Calculated properties

DFT-r2SCAN gives V3NbO8 (space group Cm, #8) (ferromagnetic (010) planes stacked antiferromagnetically) a magnetization M of 0.00 μ_B/atom.